First-principles data

| Formula | Space group | Case | Theory | Refractive index at 589 nm with excitons | experiment |
|---|---|---|---|---|---|
| Al2Ge2O7 | C2/m | - | HSE06+BSE | 1.829 | - |
| Na2Mg2Si2O7 | P-31m | - | HSE06+BSE | 1.762 | Na2Mg2Si2O7 (phase not stated): refractive index 1.646 (at 589 nm, middle principal value) |
| AlKO<sub>2</sub> | P6<sub>3</sub>/mmc, No. 194 | - | HSE06+BSE | 1.825 | AlKO2 (cubic, Fd-3m): refractive index 1.603 (single crystal, at 589 nm) |
| MgGeN<sub>2</sub> | R-3m, No. 166 | - | HSE06+BSE | 2.513 | - |
| ScTaO4 | I41md | on the lattice of IrTaO4 | G0W0+BSE | 2.234 | - |
| InMgBr<sub>2</sub>Cl | P4/mmm, No. 123 | uniaxially strained by +1% along [110] | HSE06+BSE | 2.425 | - |
| Na<sub>3</sub>TeF | Pm-3m, No. 221 | ε<sub>biax</sub> = -2.4% in the (001) plane, all other strains zero | HSE06+BSE | 2.353 | - |
| ScAl3N4 | Amm2 | - | HSE06+BSE | 2.305 | - |
| Sn<sub>2</sub>HfGeO<sub>8</sub> | P2/m, No. 10 | - | HSE06+BSE | 2.051 | - |
| ordered Sc<sub>0.25</sub>Ga<sub>0.25</sub>Al<sub>0.5</sub>N | Pm, No. 6 | - | HSE06+BSE | 2.399 | - |
| ordered Sr<sub>0.75</sub>Ca<sub>0.25</sub>O | Pm-3m, No. 221 | +1% strain along the [001] axis, no transverse cell relaxation | HSE06+BSE | 2.042 | - |
| MgRb<sub>2</sub>SiS<sub>4</sub> | I-42m, No. 121 | - | HSE06+BSE | 2.188 | - |
| LuYO<sub>3</sub> | Pnma, No. 62 | (001)-plane biaxial strain: +3% | HSE06+BSE | 2.089 | - |
| Mg3ZnO4 | C2/m | at 3 GPa | HSE06+BSE | 1.917 | - |
| Y<sub>3</sub>LaSr<sub>3</sub>O<sub>9</sub> | R3, No. 146 | - | HSE06+BSE | 2.020 | - |
| HfO2 | Pnma | - | HSE06+BSE | 2.185 | HfO2 (phase not stated): refractive index 1.95 (infrared) |